Calculated properties

optB88-vdW//rev-vdW-DF2 gives adsorbed HCOOH on Mo(110) with preadsorbed I at 5.3 atoms/nm² (A = 1.12 nm²) (remark: the same calculation in rev-vdW-DF2 missed its lab check on clean surfaces) an adsorption energy (negative if bound) of -0.82 eV and a change in adsorption energy from the clean surface (positive if weaker) of 0.91 eV.

RPBE//rev-vdW-DF2 predicts that incoming I atom adsorbed on Ir(111) with 11.6 F per nm² already on the surface (A = 1.03 nm²) (remark: the same calculation in rev-vdW-DF2 missed its lab check on clean surfaces) has an adsorption energy (negative if bound) of -2.73 eV and a change in adsorption energy from the clean surface (positive if weaker) of -0.36 eV.